AgGaS4Si in #82, Al substitutional on Si, in the growth that favours it most by r2SCAN with HSE06 band edges (remark: further charges may be stable) -> formation energy for E_F in the middle of the band gap -0.11 eV
Ge3As2P in C2/m by r2SCAN+rVV10 -> energy above hull (E_hull) 1 meV atom⁻¹, energy of cohesion 3.68 eV per atom, mass density 4.83 g/cm3
AgInO(SO4) in C2/c, (110) surface, ending in O over AgOS by r2SCAN -> scalar surface stress ½ Tr f (positive if tensile) 0.7 N/m
(001)-oriented Ag2CdS2Se2Si surface in #5, outermost layer half a layer of Cd, subsurface Se, from the bulk band edges by HSE06 -> ionization potential (IP) 5.98 eV
ordered ZnSe0.875S0.125 in #216, Al substitutional on Zn, site 16e at 0.13 0.13 0.13, in the growth that favours it most by r2SCAN with HSE06 band edges -> ΔE_f(q = +1) with the Fermi energy at the VBM -1.38 eV, ΔE_f(q = 0) with the Fermi energy at the VBM 1.07 eV
zirconia in #137, interstitial Ag, in the growth that favours it most by r2SCAN with HSE06 band edges (remark: further charges may be stable) -> formation energy for E_F in the middle of the band gap 4.90 eV
F5TeTl in #62 by r2SCAN+rVV10 -> first-neighbor distance r(Te–F) 1.92 Å, first-neighbor distance r(Tl–F) 2.80 Å
(0001)-oriented hexagonal boron nitride surface, outermost layer BN, subsurface BN by r2SCAN+rVV10 -> work of cleavage 25.1 meV/Å^2, scalar surface stress ½ Tr f (positive if tensile) 0.0 N/m